MACE-MPA-0 (machine-learned potential) gives ordered Ba₀.₅Sr₀.₅SO₄ in P-3m1 a heat of formation of -2.38 eV per atom.
PBEsol gives Co₂Si in Fm-3m (+2% biaxial strain parallel to (001), zero out-of-plane strain) (remark: without LO-TO splitting) an ω_max(Γ) of 407 1/cm.